ωB97M-V//r2SCAN+rVV10 gives the ligand transfer F* + Hhfac → hfac* + HF, which hands hfac to a top Al atom (originally bonded to 6 F) on sixfold-coordinated site on the α-AlF₃ (011̄2) surface (surface area of 1.92 nm² per cell) (remark: r2SCAN+rVV10 missed its lab check on barriers) an activation barrier (from the adsorbed state) of 1.41 eV, a transition-state energy (relative to the separated reactants) of -0.37 eV and a reverse barrier (from the adsorbed products) of 1.74 eV.